DFT results

- Mn2Ni3Ga (#194): r2SCAN theoretical density 7.87 g cm⁻³, decomposition energy (negative if stable) 65 meV atom⁻¹, cohesive energy 4.17 eV atom⁻¹, total density of states (TDOS) at E_F 0.61 per eV per atom